{"compound": "Li2BaGeSe4", "space_group": "I-42m", "method": "r2SCAN+rVV10", "bulk modulus K [GPa]": 38}